First-principles data

| Crystal | Symmetry | Theory | Volume [Å³/atom] |
|---|---|---|---|
| GdC$_4$ | P2$_1$/c, No. 14 | r2SCAN | 11.7 |
| Rb2W2NCl5 | P4/mmm | r2SCAN+U+rVV10 | 22.9 |